Crystal  Symmetry  Functional  Remark  Debye temperature derived from elastic moduli [K]
MgGa2Te4  No. 40  r2SCAN  -  187.8
MnAuNiAl  No. 47  LDA  not the ground state  370.7